Computed values

Formula & Space group & Case & Theory & Remark & Substitutional energy [eV] \\
\hline
moncheite (PtTe2) & - & point defect Ru_Pt, on 1 of 9 sublattice sites & r2SCAN-L & doubtful: it includes the strain energy of another functional's geometry & 0.4 \\
Sr3SiCl2 & C2/m, no. 12 & point defect Se_Cl, on 1 of 10 sublattice sites & r2SCAN & - & -0.1 \\